HSEsol run on Cu2CaSiSe4 in No. 121 (remark: without LO-TO splitting) finished: highest phonon wavenumber at q = 0 (without LO–TO splitting) = 433 1/cm
PET-OMat-S+D3(BJ) (machine-learned potential) run on Al2BAs3 in No. 44, -0.5% biaxial strain in the (100) plane finished: atomic volume = 19 Å3/atom
DFT-LDA run on Sn2GePb9 in No. 156 finished: lowest q = 0 optical phonon frequency ν_opt (minus sign if imaginary) = 12.87 1/cm
r2SCAN meta-GGA run on PoGa2S4 in No. 87, +1.2% biaxial strain in the (001) plane finished: unit-cell parameter a = 7.613 Å, c = 6.141 Å, volumetric mass density = 4.447 g/cm³, ⟨dNN⟩ = 2.366 Å, minimum first-shell distance around S = 2.298 Å, longest S bond length in the first coordination shell = 2.298 Å